## gallium nitride, Fe_Ga–v_Ga, most stable geometry for each charge state
hybrid DFT (HSE06) results
remark: the spin is unsure; not checked against measurements
charge-state transition level (+1/0) referenced to the VBM: 0.72 eV
pressure coefficient of ε(+1/0) − EV: -21 meV/GPa
d(EC − ET)/dp, +1/0 level: 59 meV/GPa

## monoclinic zirconia, Gd_Zr center
hybrid DFT (HSE06) results
remark: the host's gap may be too narrow; not checked against measurements; 4f levels left out
charge-state transition level (+1/-1) referenced to the VBM: 0.90 eV
charge-state transition level (+1/-1) under the CBM: 4.39 eV

## 4H-silicon carbide [P6₃mc], B_C–v_C, C(k) and C(k) sites, total magnetization 1 μ_B (q = 0) and 0 μ_B (q = -1)
DFT (r2SCAN) results
remark: this method missed its lab check
charge-state transition level (0/-1) referenced to the VBM: 1.69 eV
charge-state transition level (0/-1) under the CBM: 0.91 eV

## indium nitride, Agᵢ center
DD-RSH-CAM + a hydrogenic model with r²SCAN's band mass results
remark: an unsure finite-size correction; a lower state may be missing; less sure for a partly filled d or f shell; this method missed its lab check
charge-state transition level (+1/0) referenced to the VBM: 0.68 eV
charge-state transition level (+1/0) under the CBM: 0.00 eV

## baddeleyite-type hafnium oxide, Lu_Hf–Ti_Hf, most stable geometry for each charge state
hybrid DFT (HSE06) results
remark: not checked against measurements
charge-state transition level (0/-1) referenced to the VBM: 0.51 eV
pressure coefficient of ε(0/-1) − EV: 6 meV/GPa
d(EC − ET)/dp, 0/-1 level: -5 meV/GPa

## hexagonal La2O3 [P-3m1], Fe on La's site
hybrid DFT (HSE06) results
remark: less sure for a partly filled d or f shell; r2SCAN misplaces the host's 4f levels; a charge may not be stable; the host's gap may be too narrow; this method missed its lab check
charge-state transition level (-2/-3) referenced to the VBM: 5.14 eV
charge-state transition level (-2/-3) under the CBM: 0.09 eV

## diamond cubic Si [Fd-3m], As on Si's site next to interstitial Cl, net spin 0 μB at charge +2 and 1 μB at charge +1
hybrid DFT (HSE06) results
remark: one charge is never the lowest (negative U); the pair isn't bound at some charges
charge-state transition level (+2/+1) referenced to the VBM: 0.60 eV
charge-state transition level (+2/+1) under the CBM: 0.54 eV

## ordered AlSb₀.₁₂₅As₀.₈₇₅ [F4̄3m], Fe_Al center, ordered alloy, 16e Wyckoff site, mixed As3Sb1 coordination shell, average bond length 2.49 Å
hybrid DFT (HSE06) results
remark: less sure for a partly filled d or f shell; this method missed its lab check
charge-state transition level (0/-1) referenced to the VBM: 0.78 eV
charge-state transition level (0/-1) under the CBM: 0.88 eV

## zinc oxide, As_Zn center, net magnetization 1 μB (q = +2), 0 μB (q = +1)
hybrid DFT (HSE06) results
remark: one charge is never the lowest (negative U)
charge-state transition level (+2/+1) referenced to the VBM: 1.24 eV
charge-state transition level (+2/+1) under the CBM: 1.31 eV

## α-quartz silica, Al_Si–Hᵢ, most stable geometry for each charge state
hybrid DFT (HSE06) results
remark: not checked against measurements
charge-state transition level (+1/0) referenced to the VBM: 0.20 eV
pressure coefficient of ε(+1/0) − EV: -5 meV/GPa
d(EC − ET)/dp, +1/0 level: 110 meV/GPa

## zircon (ZrSiO₄), Clᵢ center
DD-RSH-CAM results
remark: a lower state may be missing; this method missed its lab check
charge-state transition level (+4/+3) referenced to the VBM: 1.42 eV
charge-state transition level (+4/+3) under the CBM: 6.58 eV
charge-state transition level (+3/+1) referenced to the VBM: 2.73 eV
charge-state transition level (+3/+1) under the CBM: 5.26 eV
charge-state transition level (+1/0) referenced to the VBM: 3.49 eV
charge-state transition level (+1/0) under the CBM: 4.51 eV

## gallium arsenide, S_As–v_Ga, net magnetization 2 μB (q = 0), 1 μB (q = -1)
hybrid DFT (HSE06) results
remark: the spin is unsure
charge-state transition level (0/-1) referenced to the VBM: 0.20 eV
charge-state transition level (0/-1) under the CBM: 1.15 eV

## antiferroelectric lead zirconate, W_Pb center, Wyckoff position 4h, coordinated by 8 O at 2.73 Å on average
hybrid DFT (HSE06) results
remark: spin-orbit coupling matters here, and is left out; less sure for a partly filled d or f shell; the host's gap is unsure
charge-state transition level (+4/+2) referenced to the VBM: 2.39 eV
charge-state transition level (+4/+2) under the CBM: 1.53 eV
charge-state transition level (-1/-2) referenced to the VBM: 3.30 eV
charge-state transition level (-1/-2) under the CBM: 0.63 eV
charge-state transition level (-2/-4) referenced to the VBM: 3.39 eV
charge-state transition level (-2/-4) under the CBM: 0.54 eV

## rhombohedral yttrium oxyfluoride [R3̄m], Ni_Y center
DD-RSH-CAM results
remark: less sure for a partly filled d or f shell; the host's gap may be too wide; this method missed its lab check
charge-state transition level (0/-1) referenced to the VBM: 2.78 eV
charge-state transition level (0/-1) under the CBM: 5.75 eV
charge-state transition level (-1/-2) referenced to the VBM: 7.14 eV
charge-state transition level (-1/-2) under the CBM: 1.38 eV

## hafnon (hafnium silicate), La_Hf–N_O, most stable geometry for each charge state
DD-r²SCAN results
remark: the pair may not be bound; not checked against measurements
charge-state transition level (-1/-2) referenced to the VBM: 3.97 eV
pressure coefficient of ε(-1/-2) − EV: 9 meV/GPa
d(EC − ET)/dp, -1/-2 level: 15 meV/GPa

## monoclinic As2Se3 [P21/c], interstitial Ag
r²SCAN+rVV10 with HSE06 band edges results
remark: a lower state may be missing; less sure for a partly filled d or f shell
charge-state transition level (+1/-1) referenced to the VBM: 1.65 eV
charge-state transition level (+1/-1) under the CBM: 0.35 eV